Within HSE06, V3TiC2AsP in #8 (remark: doubtful: the average over energy may be far from the value at the Fermi level itself, and can even change the other way) is found to have a density of states within about 0.4 eV of the Fermi level of 0.287 states/eV per atom.
A neutral Rh vacancy in intermetallic RuRhAl2 in #225 (32-atom cell) was studied in r²SCAN, where its density of states within about 0.4 eV of the Fermi level equals 0.352 states/eV per atom.
Within AM05, Cu2GeTe3 in Cmc21 is found to have a density of states within about 0.4 eV of the Fermi level of 0.297 states/eV per atom.
ZnHf4N2S in #187 was studied in WC, where its density of states within about 0.4 eV of the Fermi level equals 0.307 states/eV per atom.
Within HSE06, the iron aluminum silicide Fe3AlSi2 in #123 is found to have a density of states within about 0.4 eV of the Fermi level of 0.198 states/eV per atom.
Within GGA-PBEsol, the palladium gold bismuth antimonide Pd3AuBi2Sb6 in #148 is found to have a density of states within about 0.4 eV of the Fermi level of 0.390 states/eV per atom, a shear modulus (Hill average) of 30.02 GPa, a Young's modulus (Hill average) of 81.34 GPa, an elastic constant C11 of 131.6 GPa, an elastic constant C12 of 71.34 GPa and an elastic constant C13 of 78.60 GPa.
Within r2SCAN+SOC, a neutral Sc antisite on the Hf site in intermetallic Sc4HfNi5 in #123 (40-atom cell) is found to have a density of states within about 0.4 eV of the Fermi level of 0.687 states/eV per atom.
Within r2SCAN+rVV10, a neutral Sc antisite on the Ga site (next to 5 Fe, 5 Ga and 2 Sc) in intermetallic ScFe5Ga7 in #8 (26-atom cell) is found to have a density of states within about 0.4 eV of the Fermi level of 0.453 states/eV per atom, a spin polarisation near the Fermi level of -14.12 %, a net spin moment of the cell of 21.03 μB and a largest spin moment on one atom of 2.679 μB.
Within LDA, the nickel germanide NiGe in #198 is found to have a density of states within about 0.4 eV of the Fermi level of 0.480 states/eV per atom.
Within GGA-PBEsol, a neutral Zr vacancy in intermetallic ZrPt6Cu in #123 (32-atom cell) is found to have a density of states within about 0.4 eV of the Fermi level of 0.859 states/eV per atom.
Within GGA-PBEsol, a neutral Ni vacancy in intermetallic CrNi2 in #139 (27-atom cell) is found to have a density of states within about 0.4 eV of the Fermi level of 1.165 states/eV per atom.
Within GGA-PBEsol, a neutral Al antisite on the Zn site (site 1 of 2) in intermetallic Zr4Zn3Al in #123 (32-atom cell) is found to have a density of states within about 0.4 eV of the Fermi level of 0.720 states/eV per atom.
A neutral Sn antisite on the Ta site (6-fold site) in Ta4B3Sn in #194 (48-atom cell) was studied in TASK, where its density of states within about 0.4 eV of the Fermi level equals 0.238 states/eV per atom.
A neutral Ar interstitial in lanthanum titanium iridium phosphide La2TiIr4P3 in #115 (30-atom cell) was studied in GGA-PBEsol, where its density of states within about 0.4 eV of the Fermi level equals 0.535 states/eV per atom.
Within rVV10, a neutral Se vacancy (site 1 of 3) in W2NbS3Se3 in #156 (36-atom cell) is found to have a density of states within about 0.4 eV of the Fermi level of 0.168 states/eV per atom.
Within GGA-PBEsol, a neutral Ir antisite on the Ni site (next to 4 Co, 4 Ir and 4 Ni) in intermetallic MoIrCo3Ni3 in #115 (32-atom cell) is found to have a density of states within about 0.4 eV of the Fermi level of 1.306 states/eV per atom, a spin polarisation near the Fermi level of -15.84 %, a net spin moment of the cell of 13.56 μB and a largest spin moment on one atom of 0.946 μB.
intermetallic ScPtSn in #189 was studied in TM, where its density of states within about 0.4 eV of the Fermi level equals 0.347 states/eV per atom.
Within optB88-vdW, a neutral Pd vacancy (site 3 of 4) in intermetallic TiMoPd6 in #25 (32-atom cell) is found to have a density of states within about 0.4 eV of the Fermi level of 0.706 states/eV per atom.
Within r²SCAN, an Ir substitutional on Co (8-fold site) in intermetallic FeCo4Ga3 in #166 (1 in 16) is found to have a density of states within about 0.4 eV of the Fermi level of 0.523 states/eV per atom, a spin polarisation near the Fermi level of -9.62 %, a net spin moment of the cell of 24.7 μB and a largest spin moment on one atom of 3.043 μB.
Within HSE06, intermetallic Co3Pd2Ni3 in #156 (remark: doubtful: the cell isn't fully relaxed) is found to have a density of states within about 0.4 eV of the Fermi level of 0.451 states/eV per atom, a spin polarisation near the Fermi level of -44.95 % and a largest spin moment on one atom of 2.362 μB.
A neutral Ga-on-Sc antisite in ScHf2Ga9 in P4/mmm (48-atom cell) was studied in GGA-PBEsol, where its density of states within about 0.4 eV of the Fermi level equals 0.358 states/eV per atom.
intermetallic SrCaMg4Pt2 in #6 was studied in AM05, where its density of states within about 0.4 eV of the Fermi level equals 0.527 states/eV per atom.
Within GGA-PBEsol, a Ga substitutional on Sn in intermetallic CaZnSn in #216 (1 in 8) is found to have a density of states within about 0.4 eV of the Fermi level of 0.192 states/eV per atom.
Within r²SCAN, a neutral O vacancy in NaCl-type CeO (32-atom cell) is found to have a density of states within about 0.4 eV of the Fermi level of 1.878 states/eV per atom.